First-principles data

amorphous In-Zn oxide (In:Zn = 1:3), O atom (bonded to 3 Zn; 3.32 Å from the defect) at interstitial H (charge +1; as a hydroxyl; nearest metals Zn at 2.4 Å, Zn at 2.5 Å, Zn at 2.7 Å, In at 2.8 Å and Zn at 3.0 Å) | HSE06 on r2SCAN geometries (remark: such values missed their lab check; a learned potential made the glass) | quadrupole coupling C_Q of ¹⁷O 4.26 MHz
amorphous indium gallium oxide with an atomic In:Ga ratio of 1:2, O atom (bonded to 3 In at 2.02 to 2.12 Å), quenched, defect-free, sample ID 3 | HSE06 on r2SCAN geometries (remark: such values missed their lab check; a learned potential made the glass) | quadrupole coupling C_Q of ¹⁷O 5.99 MHz